Computed values

| formula | space group | functional | electron DOS effective mass [m0] | 300 K effective density of conduction-band states NC [cm⁻³] | ΔE to next CB (same spin) [eV] | E_CBM(opposite spin) − E_CBM [eV] | effective mass of a hole (m*h) [m0] | mh* (DOS) [m0] |
|---|---|---|---|---|---|---|---|---|
| Cu3Ba2F10 | No. 12 | r2SCAN meta-GGA | 11 | 8.8e+20 | 0.16 | 3.73 | 2.1 | 2.6 |